Task: estimate the r2SCAN+U result for Cs2V5O13 in I4mm.
Answer: lowest zone-centre optical mode frequency 35 cm^-1

Task: estimate the DFT-r2SCAN result for rhombohedral ScCr(BO3)2 in R-3, no. 148.
Answer: lowest zone-centre optical mode frequency 217 cm^-1

Q: What does r2SCAN+rVV10 give for ScInTe3 in Cmc21?
A: The lowest zone-centre optical mode frequency is 33 cm^-1, the maximum phonon frequency ω_max at Γ (with NAC) is 241 cm^-1 and the cross-plane static permittivity ε_s is 9.31.

Task: estimate the r2SCAN+rVV10 result for orthorhombic germanium(IV) sulfide.
Answer: lowest zone-centre optical mode frequency 37 cm^-1, maximum phonon frequency ω_max at Γ (with NAC) 442 cm^-1 and mean wavenumber of the polar vibrational modes 186 cm^-1

Q: What does DFT-r2SCAN give for MgPd6Tl in I4mm?
A: The lowest zone-centre optical mode frequency is 84 cm^-1 and the highest zone-centre vibrational wavenumber excluding the longitudinal-optical (LO) shift is 256 cm^-1.

Q: What does DFT-r2SCAN give for PaV3O6 in R3?
A: The lowest zone-centre optical mode frequency is 146 cm^-1.

Task: estimate the r2SCAN+U result for monoclinic Sr2V3O9 in Cc, no. 9.
Answer: lowest zone-centre optical mode frequency 36 cm^-1

Q: What does r2SCAN+rVV10 give for monoclinic Ag2ZnSiO4 in Pc, no. 7?
A: The lowest zone-centre optical mode frequency is 39 cm^-1 and the maximum phonon frequency ω_max at Γ (with NAC) is 963 cm^-1.

Q: What does r2SCAN+rVV10 give for orthorhombic Rb2Au3 in Immm, no. 71?
A: The lowest zone-centre optical mode frequency is 51 cm^-1 and the highest zone-centre vibrational wavenumber excluding the longitudinal-optical (LO) shift is 151 cm^-1.

Q: What does r2SCAN+U give for rhombohedral V3MoO6 in R3, no. 146?
A: The lowest zone-centre optical mode frequency is 209 cm^-1.

Q: What does r2SCAN+U give for triclinic CuNiV4O12 in P-1, no. 2?
A: The lowest zone-centre optical mode frequency is 80 cm^-1.

Q: What does r2SCAN+rVV10 give for tetragonal ordered GaSb0.75As0.25 in I-42m, no. 121?
A: The lowest zone-centre optical mode frequency is 61 cm^-1, the maximum phonon frequency ω_max at Γ (with NAC) is 255 cm^-1 and the mean wavenumber of the polar vibrational modes is 238 cm^-1.